MgCd₂CuO₄ (Cmmm) / GGA-PBEsol / ΔHf: -1.24 eV/atom
Sn₂Se₃ (Pnma) / DFT-LDA (remark: doubtful: it includes the strain energy of another functional's geometry) / ΔHf: -0.38 eV/atom
Sr₂AgAl (P2₁/m) / HSE (remark: doubtful: it includes the strain energy of another functional's geometry) / ΔHf: -0.20 eV/atom
Zr₆Al₂P (P-62m) / DFT-LDA (remark: doubtful: it includes the strain energy of another functional's geometry) / ΔHf: -0.62 eV/atom
Ca₂V₃O₈ (C2/m) / r²SCAN+rVV10 (remark: doubtful: it includes the strain energy of another functional's geometry) / ΔHf: -2.97 eV/atom
Ti₂Co₂Pd (P4/mbm) / BEEF-vdW (remark: doubtful: it includes the strain energy of another functional's geometry) / ΔHf: -0.37 eV/atom
Hf2PtSi2 (P4/mbm) / PET-OMat-S (machine-learned potential) / ΔHf: -0.94 eV/atom
Cd₆Zn₄Se₂TeS₇ (Pm) / GGA-PBEsol / ΔHf: -0.58 eV/atom
SrLaIn (P6₃/mmc) / r²SCAN+SOC / ΔHf: -0.51 eV/atom
BaCu₄P₂ (R-3m) / GGA-PBEsol / ΔHf: -0.42 eV/atom
NbMoS₄ (Pmmn), 2D form, 1-layer / DFT-LDA (remark: doubtful: it includes the strain energy of another functional's geometry) / ΔHf: -1.07 eV/atom
HfTa₂Nb₂ (R-3m) / r²SCAN+SOC (remark: doubtful: it includes the strain energy of another functional's geometry) / ΔHf: 0.04 eV/atom
AgAu₇CuSn₂ (Cm) / HSE / ΔHf: -0.04 eV/atom
HfRuPdGa (I-4m2) / WC (remark: doubtful: it includes the strain energy of another functional's geometry) / ΔHf: -0.67 eV/atom
LaTaGe (P4/nmm) / BEEF-vdW (remark: doubtful: it includes the strain energy of another functional's geometry) / ΔHf: -0.49 eV/atom
TaAu₅ (P4/mmm) / r²SCAN / ΔHf: -0.05 eV/atom